Simulation summary

1. La8Bi2As3PTe2 (C2/m): HSE06 hybrid DFT transverse speed of sound in a polycrystal 2.380 km/s, elastic Debye temperature 248.3 K
2. chalcopyrite AgGaSe2 (I-42d), Nb(Ga) defect, substituted fraction x = 1/8: DD-RSH-CAM (remark: doubtful) calculated widest gap near the Fermi level 0.978 eV [experiment: undoped AgGaSe2 (chalcopyrite, I-42d): band gap = 1.83 eV (300 K)]